Computed values

With DFT (LDA), we obtain for Sn2Fe9Si in Immm (remark: doubtful: it includes the strain energy of another functional's geometry) an energy relative to the composition-weighted average of Fe3Sn and Fe3Si in their Fm-3m forms of 13.80 meV atom⁻¹.